Calculations on Fe2PdNi5 in No. 47 with LDA (remark: doubtful: it includes the strain energy of another functional's geometry) yield a formation energy from the elements of -0.03 eV/atom.

With HSE06, we obtain for In2SnGeGa2Te6 in Amm2 a formation energy from the elements of -0.22 eV/atom.

Calculations on CeNiSi in No. 109 with MACE-MPA-0 (machine-learned potential) yield a formation energy from the elements of -0.74 eV/atom.

With r2SCAN, we obtain for PbCd2SnS4 in No. 47 a formation energy from the elements of -0.57 eV/atom.